* boron-containing Σ = 5 (001) twist boundary in face-centred cubic Ir, interstitial segregant, 1.35 atoms/nm² of boundary: r²SCAN shortest B-Ir distance 2.10 Å, Bader charge of the B solute 0.35 e, expansion normal to the boundary, relative to the clean one 0.06 Å